Calculated properties

formula & symmetry & system & theory & result \\
\hline
Ni2Zn3Si & Fd-3m & neutral N interstitial, 24-atom cell & DFT-PBEsol & D(E) averaged from about 0.4 eV below to about 0.4 eV above EF 0.356 states/eV per atom \\
Al2GaP2As & Imm2, #44 & (010) surface, 17.8 Å film & DFT-r2SCAN & E_vac − E_CBM 4.2 eV \\
Bi5SbTe9 & Cm, #8 & atomically thin sheet, 1 layer & PET-MAD-S 1.6+D3(BJ) (machine-learned potential) & cleaving energy 0.3 J/m2 \\
B2 LuAu & Pm-3m & Zr substituting for Lu, 25% Zr & DFT-PBE & D(E) averaged from about 0.4 eV below to about 0.4 eV above EF 0.723 states/eV per atom \\